DFT results

| Formula | Space group | Case | Functional | Remark | Result |
|---|---|---|---|---|---|
| HfTiSe4 | #10 | (100) plane strained biaxially by -1% | HSE06+D3(BJ) | - | mean atomic volume 21.7 Å³ per atom |
| MgPbCdZnTe4 | #10 | - | TASK | - | hole effective mass (harmonic mean over directions) 0.287 m_e |
| Ba3SrI4Br4 | #6 | - | PET-OMat-S (machine-learned potential) | - | polycrystalline transverse sound velocity 1.470 km/s; Debye temperature from elastic constants 145.9 K |
| WNbS3Te | #156 | - | rVV10 | without LO-TO splitting | highest Γ-point phonon frequency 372 cm^-1 |
| Sc2Te2Se | #9 | under +4.5% shear between [010] and [001] | r2SCAN | - | energy difference ΔE with respect to the unstrained lattice 6.509 meV/atom; shearing stress 1.624 GPa |
| AgInGa4Te3SSe4 | #8 | - | r2SCAN | - | ΔEf -0.53 eV/atom |
| Al4BAs5 | #160 | - | GFN1-xTB (tight binding) | - | incompressibility 79 GPa |
| CsRb3H4Se4 | #1 | ε_[100] = -2%, uniaxial | r2SCAN | - | a 7.106 Å; unit-cell parameter b 7.267 Å; lattice parameter c 7.798 Å; calculated density 3.241 g/cc; average nearest-neighbor distance ⟨dNN⟩ 2.027 Å; shortest Rb–neighbor distance in the first coordination shell 3.085 Å |